{"formula": "zinc blende Ge₀.₅Si₀.₅", "case": "substitutional Pb impurity at the Si site, ordered structure, neutral charge state", "xc": "DFT (r2SCAN)", "Pb displacement from the ideal lattice site [Å]": 0.01}